Ag4 Lu1 [I4/m], relaxed using the r2SCAN functional / PBEsol / ballistic conductance per unit area across the (001) plane: 0.481 ×10¹⁵ S/m² / ballistic conductance per unit area across the (100) plane: 0.443 ×10¹⁵ S/m² / ballistic conductance per unit area across the (110) plane: 0.462 ×10¹⁵ S/m² / ballistic conductance per unit area across the (101) plane: 0.502 ×10¹⁵ S/m² / ballistic conductance per unit area across the (111) plane: 0.510 ×10¹⁵ S/m²